| formula | symmetry | system | functional | remark | result |
|---|---|---|---|---|---|
| PdAuBi2 | P-3m1 | at a pressure of 2 GPa | SevenNet-l3i5 (machine-learned potential) | - | G_VRH 11.41 GPa; aggregate Young's modulus Y (VRH) 32.71 GPa; stiffness matrix element C11 94.50 GPa; stiffness matrix element C12 84.36 GPa; stiffness matrix element C13 66.10 GPa; stiffness matrix element C33 120.5 GPa |
| Au7AgCoSn3 | Imm2 | - | r2SCAN meta-GGA | - | V/N 18.5 Å3/atom |
| KFeF6 | R-3 | - | HSE06 hybrid DFT | doubtful: it includes the strain energy of another functional's geometry | formation energy -2.09 eV per atom |
| In6WO12 | R-3 | shear strain of +3.6% between the [1-100] and [0001] directions | GGA-PBEsol | - | orientationally averaged effective hole mass (harmonic average) 2.765 m_e; strain energy 3.798 meV atom⁻¹; shear stress component 2.744 GPa |
| InBi2S4 | Pbam | - | r2SCAN meta-GGA | - | average DOS within approximately ±0.4 eV of the Fermi level 0.361 states/eV per atom |
| Cd5Hg3Se6Te2 | R3m | under uniaxial strain of +1.5% in the [1-100] direction | Stillinger-Weber (force field) | - | V/N 29.5 Å3/atom |
| GdCoGa2 | Cmmm | - | MACE-MPA-0 (machine-learned potential) | - | formation energy -0.55 eV per atom |
| Pd3Au2Ga2 | C2/m | under uniaxial strain of -3% in the [001] direction | r2SCAN meta-GGA | - | computed energy band gap 0.00 eV |